Computed values

breaking of the Mo–O bond in the MoO₃ model compound MoO₂(OH)-OMoO₂OH by ethanoic acid under aqueous conditions, 1 M etchant, 3 more waters treated explicitly, bond from the metal to the incoming group forms first / r2SCAN-D4/SMD//B3LYP-D4 (remark: this method missed its lab check; includes the metal's uptake of water; the metal may hold too few waters; forms with a further bridge, which can be much lower, were left out) / complexation free energy at 25 °C (reactant complex minus separated reactants): -14.3 kJ mol⁻¹ / ΔG(separated reactants → transition state 2) for forming the Mo–O bond at 25 °C: 10.1 kJ mol⁻¹ / Gibbs energy of the 2nd intermediate with respect to the infinitely separated reactants at 25 °C (bond retained, new group other than water coordinated to the metal): -12.2 kJ mol⁻¹
cleavage of the Ti–O bond by aqueous OH⁻ in the Ti(OH)₃-OTi(OH)₃ cluster model of TiO₂, hydrolysis, 1 extra explicit water, 1 M etchant / r2SCAN-D4/SMD//B3LYP-D4 (remark: this method missed its lab check; includes the metal's uptake of water; the metal may hold too few waters; with so few waters the separated reactants lie too high, so the etchant seems too reactive; forms with a further bridge, which can be much lower, were left out) / complexation free energy at 25 °C (reactant complex minus separated reactants): -67.3 kJ mol⁻¹ / Gibbs free energy of activation for Ti–O bond cleavage at 25 °C relative to the separated reactants: -38.7 kJ mol⁻¹ / relative Gibbs energy of the post-reaction complex (25 °C, separated reactants as zero): -45.2 kJ mol⁻¹
hydrolysis of the Zn–Se bond in the ZnSe cluster model Zn(OH)(H₂O)₂-SeH by H2O in aqueous solution, +3 explicit H2O, pure H2O, hydrolysis / PBE0-D3(BJ)/SMD//B3LYP-D4 (remark: this method missed its lab check; includes the metal's uptake of water; the metal may hold too few waters) / complexation free energy at 25 °C (reactant complex minus separated reactants): -17.5 kJ mol⁻¹ / Gibbs free energy of activation for Zn–Se bond cleavage at 25 °C relative to the separated reactants: 35.3 kJ mol⁻¹ / relative Gibbs energy of the post-reaction complex (25 °C, separated reactants as zero): 39.9 kJ mol⁻¹
aqueous oxidation of the Si-H bond of SiH-H on an edge of a ten-atom cage cut from silicon and capped with H, as on a (100) face (a cluster model of silicon) by ClO⁻, multistep oxidation in 1 M etchant with 3 extra explicit solvent waters / r2SCAN-D4/SMD//B3LYP-D4 (remark: this method missed its lab check) / complexation free energy at 25 °C (reactant complex minus separated reactants): 38.3 kJ mol⁻¹ / G(adduct intermediate) − G(separated reactants) at 25 °C: 45.0 kJ mol⁻¹ / free energy of the second transition state with respect to the isolated reactants, H–O bond making, Si–H bond breaking and O–Cl bond breaking, 25 °C: 43.0 kJ mol⁻¹ / relative Gibbs energy of the post-reaction complex (25 °C, separated reactants as zero): -363.3 kJ mol⁻¹
cleavage of the Mo–O bond by aqueous OH⁻ in the MoO₂(OH)-OMoO₂OH cluster model of MoO₃, reactants plus 3 explicit H2O, etchant conc. 1 M, hydrolysis route / PBE0-D3(BJ)/SMD//B3LYP-D4 (remark: this method missed its lab check; includes the metal's uptake of water; the metal may hold too few waters; forms with a further bridge, which can be much lower, were left out) / complexation free energy at 25 °C (reactant complex minus separated reactants): -87.8 kJ mol⁻¹
Si-Si bond oxidation by H₂O₂ in water (silicon cluster model SiF₃-SiH₂OH), multistep oxidation in 1 M etchant with 3 extra explicit solvent waters / ωB97M-V/SMD//B3LYP-D4 (remark: this method missed its lab check) / complexation free energy at 25 °C (reactant complex minus separated reactants): 19.8 kJ mol⁻¹ / first transition-state free energy referenced to the reactants at infinite separation (silicon–oxygen bond formation, 25 °C): 30.6 kJ mol⁻¹ / relative Gibbs energy of intermediate 1 (adduct, 25 °C, separated reactants = 0): 28.5 kJ mol⁻¹ / G_rel of intermediate 2 (adduct, 25 °C, reference: reactants at infinite separation): 23.6 kJ mol⁻¹ / Gibbs energy of the third transition state relative to the separated reactants (2 Si-O bonds form, Si-Si breaks, O-O breaks and H transfer, 25 °C): 50.9 kJ/mol / relative Gibbs energy of the post-reaction complex (25 °C, separated reactants as zero): -563.6 kJ mol⁻¹
aqueous cleavage of the Ge-Ge bond of Ge(OH)-Ge at a corner of a ten-atom cage cut from germanium and capped with H, as on a (111) face (a cluster model of germanium) by water, in neat water with 3 additional explicit waters, associative route / ωB97M-V/SMD//B3LYP-D4 (remark: this method missed its lab check) / complexation free energy at 25 °C (reactant complex minus separated reactants): 10.7 kJ mol⁻¹ / relative Gibbs energy of intermediate 1 (adduct, 25 °C, separated reactants = 0): 136.3 kJ mol⁻¹ / relative Gibbs energy ΔG of INT2 (bond cleaved, incoming group bound to the central atom, 25 °C, separated reactants as zero): 139.5 kJ mol⁻¹ / free-energy change for forming the third intermediate (cleaved bond, new group at the reaction centre) from the separated reactants at 25 °C: 136.0 kJ mol⁻¹ / relative Gibbs energy of the post-reaction complex (25 °C, separated reactants as zero): 21.6 kJ mol⁻¹
aqueous cleavage of the Si-O bond of SiF3-OAs(OH)2 (a cluster model of arsenic-doped oxide) by water (helped by H3PO4), plus 3 explicit H2O, etchant conc. 1 M, proceeding associatively / LC-ωPBE-D3(BJ)/SMD//B3LYP-D4 (remark: this method missed its lab check) / complexation free energy at 25 °C (reactant complex minus separated reactants): 15.2 kJ mol⁻¹
HCl-assisted H₂O₂ oxidation of the Si-Si bond of the Si model cluster SiH₂(OH)-SiH₃ in aqueous solution, extra explicit H2O: 3, etchant: 1 M and preassociated, oxidation: multistep / LC-ωPBE-D3(BJ)/SMD//B3LYP-D4 (remark: this method missed its lab check) / complexation free energy at 25 °C (reactant complex minus separated reactants): 20.1 kJ mol⁻¹ / free energy of TS1 (Si–O formation with H transfer) relative to the isolated reactants at 25 °C: 34.9 kJ mol⁻¹ / relative Gibbs energy of intermediate 1 (adduct, 25 °C, separated reactants = 0): 35.0 kJ mol⁻¹ / G_rel of intermediate 2 (adduct, 25 °C, reference: reactants at infinite separation): 42.5 kJ mol⁻¹ / Gibbs energy of the third transition state relative to the separated reactants (2 Si-O bonds form, Si-Si breaks, O-O breaks and H transfer, 25 °C): 112.5 kJ/mol / relative Gibbs energy of the post-reaction complex (25 °C, separated reactants as zero): -521.4 kJ mol⁻¹
Si-Si bond cleavage in SiH(SiH₃)₂-SiH₃ (a cluster model of silicon) by F⁻ in aqueous solution, plus 4 explicit H2O, etchant conc. 1 M, proceeding associatively / DLPNO-CCSD(T)/CBS//B3LYP-D4 plus ωB97M-V/SMD solvation (remark: this method missed its lab check) / complexation free energy at 25 °C (reactant complex minus separated reactants): 30.8 kJ mol⁻¹ / first transition-state free energy referenced to the reactants at infinite separation (silicon–fluorine bond formation, 25 °C): 69.9 kJ mol⁻¹ / relative Gibbs energy of intermediate 1 (adduct, 25 °C, separated reactants = 0): 63.0 kJ mol⁻¹ / relative Gibbs energy ΔG of INT2 (bond cleaved, incoming group bound to the central atom, 25 °C, separated reactants as zero): 114.2 kJ mol⁻¹ / free-energy change for forming the third intermediate (cleaved bond, new group at the reaction centre) from the separated reactants at 25 °C: 121.0 kJ mol⁻¹ / fourth transition-state free energy with respect to infinitely separated reactants (hydrogen transfer, 25 °C): 124.1 kJ mol⁻¹
the aqueous cleavage of the Ge-Ge bond of Ge(GeH3)(OH)F-GeH3 (a cluster model of germanium) by F⁻, 3 further explicit waters, etchant at 1 mol/L, associative path / r2SCAN-D4/SMD//B3LYP-D4 (remark: this method missed its lab check) / complexation free energy at 25 °C (reactant complex minus separated reactants): 19.5 kJ mol⁻¹ / first transition-state free energy referenced to the reactants at infinite separation (germanium–fluorine bond formation, 25 °C): 22.9 kJ mol⁻¹ / relative Gibbs energy of intermediate 1 (adduct, 25 °C, separated reactants = 0): 11.9 kJ mol⁻¹ / Gibbs energy of the second transition state relative to the separated reactants (Ge-O forms and Ge-Ge breaks, 25 °C): 122.4 kJ/mol / relative Gibbs energy ΔG of INT2 (bond cleaved, incoming group bound to the central atom, 25 °C, separated reactants as zero): 99.3 kJ mol⁻¹ / relative Gibbs energy of the third transition state (hydrogen transfer, 25 °C, separated reactants = 0): 96.9 kJ mol⁻¹
reaction SiF₃-Si(OH)₃ + HF₂⁻ (Si-Si cleavage, aqueous, Si cluster model), plus 3 explicit H2O, etchant conc. 1 M, proceeding associatively / ωB97M-V/SMD//B3LYP-D4 (remark: this method missed its lab check) / complexation free energy at 25 °C (reactant complex minus separated reactants): 2.2 kJ mol⁻¹ / relative Gibbs energy of intermediate 1 (adduct, 25 °C, separated reactants = 0): -22.5 kJ mol⁻¹ / ΔG‡ of TS2 (Si–F bond making with H transfer, 25 °C) measured from the separated reactants: -6.5 kJ mol⁻¹ / G_rel of intermediate 2 (adduct, 25 °C, reference: reactants at infinite separation): -16.7 kJ mol⁻¹ / Gibbs energy of the third transition state relative to the separated reactants, Si-Si breaks, 25 °C: 26.3 kJ mol⁻¹ / free-energy change for forming the third intermediate (cleaved bond, new group at the reaction centre) from the separated reactants at 25 °C: 15.6 kJ mol⁻¹
the aqueous cleavage of the Si-H bond of SiH2(NH2)-H (a cluster model of hydrogen-rich nitride or polysilazane) by OH⁻, 3 further explicit waters, etchant at 1 mol/L, associative path / LC-ωPBE-D3(BJ)/SMD//B3LYP-D4 (remark: this method missed its lab check) / complexation free energy at 25 °C (reactant complex minus separated reactants): 32.9 kJ mol⁻¹ / first transition-state free energy referenced to the reactants at infinite separation (silicon–oxygen bond formation, 25 °C): 49.2 kJ mol⁻¹ / relative Gibbs energy of intermediate 1 (adduct, 25 °C, separated reactants = 0): 26.1 kJ mol⁻¹ / Gibbs energy ΔG of transition state 2 (transfer of hydrogen) relative to the infinitely separated reactants at 25 °C: 42.0 kJ mol⁻¹ / G_rel of intermediate 2 (adduct, 25 °C, reference: reactants at infinite separation): 13.7 kJ mol⁻¹ / TS3 free energy referenced to the free reactants (Si-O bond making, 25 °C): 45.7 kJ mol⁻¹
Si–O bond cleavage in Si(OH)₃-OSn(OH)₃ (tin silicate cluster model) by H₃PO₄ in aqueous solution, plus 3 explicit H2O, etchant conc. 1 M, proceeding associatively / ωB97M-V/SMD//B3LYP-D4 (remark: this method missed its lab check; includes the metal's uptake of water; the metal may hold too few waters; forms with a further bridge, which can be much lower, were left out) / complexation free energy at 25 °C (reactant complex minus separated reactants): -45.0 kJ mol⁻¹ / relative Gibbs energy of intermediate 1 (adduct, 25 °C, separated reactants = 0): -19.9 kJ mol⁻¹ / ΔG(INT3, adduct) vs. separated reactants at 25 °C: -4.7 kJ mol⁻¹
the aqueous oxidation of the Si-H bond of Si(OH)-H on an edge of a ten-atom cage cut from silicon and capped with H, as on a (100) face (a cluster model of silicon) by H2O2 with HF, 3 further explicit waters, etchant at 1 mol/L, its parts already together, multistep oxidation / LC-ωPBE-D3(BJ)/SMD//B3LYP-D4 (remark: this method missed its lab check) / complexation free energy at 25 °C (reactant complex minus separated reactants): 24.7 kJ mol⁻¹ / Gibbs activation energy ΔG‡ of TS1 measured from the separate reactants (2 H transfers with formation of the Si-O bond, 25 °C): 70.3 kJ mol⁻¹ / G(adduct intermediate) − G(separated reactants) at 25 °C: 58.5 kJ mol⁻¹ / free energy of the second transition state with respect to the isolated reactants, H–O bond making, Si–H bond breaking, O–O bond breaking and 2 H transfers, 25 °C: 115.4 kJ mol⁻¹ / relative Gibbs energy of the post-reaction complex (25 °C, separated reactants as zero): -427.3 kJ mol⁻¹
cleavage of the Si–O bond by aqueous HF₂⁻ in the Si(OSiH₃)F₂-OSiH₃ cluster model of SiO₂, 1 further explicit water, etchant at 1 mol/L, associative path / ωB97M-V/C-PCM//B3LYP-D4 (remark: this method missed its lab check; with so few waters the separated reactants lie too high, so the etchant seems too reactive) / complexation free energy at 25 °C (reactant complex minus separated reactants): 21.4 kJ mol⁻¹ / first transition-state free energy referenced to the reactants at infinite separation (silicon–fluorine bond formation, 25 °C): 21.6 kJ mol⁻¹ / relative Gibbs energy of intermediate 1 (adduct, 25 °C, separated reactants = 0): -0.2 kJ mol⁻¹ / ΔG(separated reactants → transition state 2) for forming the Si–O bond at 25 °C: 24.0 kJ mol⁻¹ / G_rel of intermediate 2 (adduct, 25 °C, reference: reactants at infinite separation): 23.2 kJ mol⁻¹ / ΔG of TS3 vs. separated reactants (Si-O bond breaking, 2 H transfers, 25 °C): 38.1 kJ mol⁻¹
NH₄⁺-assisted Si–O cleavage by aqueous HF₂⁻ in the Si(OH)₂F-OSi(OH)₃ model of SiO₂, associative route in 1 M pre-associated etchant with 3 extra explicit solvent waters / r2SCAN-D4/SMD//B3LYP-D4 (remark: this method missed its lab check) / complexation free energy at 25 °C (reactant complex minus separated reactants): -5.5 kJ mol⁻¹
acidic Si–O hydrolysis (cluster: SiF₃-OSiH₃, model for: SiO₂, etchant: aq. H₃O⁺), no explicit water beyond the model, etchant concentration 1 mol·L⁻¹, associative mechanism / PBE0-D3(BJ)/SMD//B3LYP-D4 (remark: this method missed its lab check; a structure keeps a stray imaginary mode; with so few waters the separated reactants lie too high, so the etchant seems too reactive) / complexation free energy at 25 °C (reactant complex minus separated reactants): 27.0 kJ mol⁻¹
aqueous cleavage of the Si-O bond of Si(OH)3-OGe(OH)3 (a cluster model of SiGe's oxide) by HF with HCl, associative route in 1 M pre-associated etchant with 3 extra explicit solvent waters / ωB97M-V/C-PCM//B3LYP-D4 (remark: this method missed its lab check) / complexation free energy at 25 °C (reactant complex minus separated reactants): 11.8 kJ mol⁻¹ / first transition-state free energy referenced to the reactants at infinite separation (silicon–fluorine bond formation, 25 °C): 60.5 kJ mol⁻¹ / relative Gibbs energy of intermediate 1 (adduct, 25 °C, separated reactants = 0): 20.3 kJ mol⁻¹ / Gibbs energy ΔG of transition state 2 (transfer of hydrogen) relative to the infinitely separated reactants at 25 °C: 30.4 kJ mol⁻¹ / G_rel of intermediate 2 (adduct, 25 °C, reference: reactants at infinite separation): 11.1 kJ mol⁻¹ / free energy of the third transition state (Si-O bond breaking) with respect to the isolated reactants at 25 °C: 14.3 kJ mol⁻¹
the aqueous cleavage of the Si-N bond of SiF3-NHSiH3 (a cluster model of silicon nitride) by acid hydrolysis with H3O⁺, 4 further explicit waters, etchant at 1 mol/L, associative path / LC-ωPBE-D3(BJ)/SMD//B3LYP-D4 (remark: this method missed its lab check; probably too high, as the hydronium must stay beside the bond) / complexation free energy at 25 °C (reactant complex minus separated reactants): 27.0 kJ mol⁻¹ / first transition-state free energy referenced to the reactants at infinite separation (silicon–oxygen bond formation, 25 °C): 39.3 kJ mol⁻¹ / relative Gibbs energy of intermediate 1 (adduct, 25 °C, separated reactants = 0): 33.4 kJ mol⁻¹ / relative Gibbs energy of TS2 (2 H transfers, 25 °C, separated reactants = 0): 31.2 kJ mol⁻¹ / G_rel of intermediate 2 (adduct, 25 °C, reference: reactants at infinite separation): -5.8 kJ mol⁻¹ / relative Gibbs energy of the post-reaction complex (25 °C, separated reactants as zero): -40.7 kJ mol⁻¹
the aqueous cleavage of the Si-C bond of Si(OH)3-C6H5 (a cluster model of a low-k film, as made or after a plasma) by F⁻, 3 further explicit waters, etchant at 1 mol/L, associative path / r2SCAN-D4/SMD//B3LYP-D4 (remark: this method missed its lab check) / complexation free energy at 25 °C (reactant complex minus separated reactants): 8.6 kJ mol⁻¹ / first transition-state free energy referenced to the reactants at infinite separation (silicon–fluorine bond formation, 25 °C): 47.1 kJ mol⁻¹ / G(adduct intermediate) − G(separated reactants) at 25 °C: 31.5 kJ mol⁻¹ / ΔG(TS2) vs. separated reactants (Si–C scission, 2 H transfers, 25 °C): 119.9 kJ mol⁻¹ / relative Gibbs energy of the post-reaction complex (25 °C, separated reactants as zero): -78.9 kJ mol⁻¹
Si–N bond-breaking reaction between H₃PO₄ and Si(OH)₃-NHSiH₃ (silicon nitride in the cluster approximation) under aqueous conditions, plus 6 explicit H2O, etchant conc. 1 M, proceeding associatively / ωB97M-V/C-PCM//B3LYP-D4 (remark: this method missed its lab check) / complexation free energy at 25 °C (reactant complex minus separated reactants): 27.8 kJ mol⁻¹ / first transition-state free energy referenced to the reactants at infinite separation (silicon–oxygen bond formation, 25 °C): 41.5 kJ mol⁻¹ / G(adduct intermediate) − G(separated reactants) at 25 °C: 8.9 kJ mol⁻¹ / ΔG of TS2 vs. separated reactants (Si–N cleavage, 25 °C): 38.6 kJ mol⁻¹ / relative Gibbs energy of the post-reaction complex (25 °C, separated reactants as zero): -22.9 kJ mol⁻¹
acidic Sn–O hydrolysis (cluster: Sn(OH)₂F-OSn(OH)₃, model for: SnO₂, etchant: aq. H₃O⁺), reactants plus 3 explicit H2O, etchant conc. 1 M, hydrolysis route / r2SCAN-D4/SMD//B3LYP-D4 (remark: this method missed its lab check; includes the metal's uptake of water; the metal may hold too few waters; forms with a further bridge, which can be much lower, were left out) / complexation free energy at 25 °C (reactant complex minus separated reactants): -117.0 kJ mol⁻¹ / Gibbs free energy of activation for Sn–O bond cleavage at 25 °C relative to the separated reactants: -66.7 kJ mol⁻¹